Simulation summary

crystal & symmetry & case & theory & result \\
\hline
ordered Hf$_{0.5}$Zr$_{0.5}$O$_2$ & P2$_1$/m, monoclinic & - & PBEsol & frequency of the lowest Γ-point optical mode (negative values denote imaginary frequencies) 20.26 cm^-1 \\
LuCdPO & R$\bar{3}$m, rhombohedral & - & PBEsol & frequency of the lowest Γ-point optical mode (negative values denote imaginary frequencies) 73.51 cm^-1 \\
Li$_2$RbPS$_4$ & I$\bar{4}$2m, tetragonal & - & r2SCAN & frequency of the lowest Γ-point optical mode (negative values denote imaginary frequencies) 70.14 cm^-1; mean clamped-ion dielectric constant 3.777; direction-averaged n(0) 1.943; extraordinary minus ordinary refractive index 0.011 \\
Ti$_2$RhAl$_5$ & Cmmm, orthorhombic & - & PET-MAD-S 1.6 (machine-learned potential) & frequency of the lowest Γ-point optical mode (negative values denote imaginary frequencies) 87.77 cm^-1 \\
ordered W$_{0.5}$Mo$_{0.5}$Se$_2$ & Cm, monoclinic & at p = 6 GPa & optPBE-vdW & frequency of the lowest Γ-point optical mode (negative values denote imaginary frequencies) 100.8 cm^-1 \\
NiCoAl & Cmcm, orthorhombic & - & r2SCAN & frequency of the lowest Γ-point optical mode (negative values denote imaginary frequencies) 101.6 cm^-1 \\
MgBi$_2$O$_6$ & P$\bar{3}$1m, trigonal & - & PBEsol & frequency of the lowest Γ-point optical mode (negative values denote imaginary frequencies) 47.75 cm^-1; orientation-averaged phonon thermal conductivity at 300 K 6.007 W/(m·K); 300 K lattice thermal conductivity (LTC) transverse to the c axis 6.766 W/(m·K); c-axis lattice thermal conductivity at 300 K 4.488 W/(m·K); orientation-averaged phonon thermal conductivity at 300 K for isotopically pure material 6.019 W/(m·K) \\
MoRu$_3$Al$_2$ & P4/mmm, tetragonal & with the lattice vectors of MoRu$_3$Si$_2$ & PBEsol & frequency of the lowest Γ-point optical mode (negative values denote imaginary frequencies) 133.0 cm^-1 \\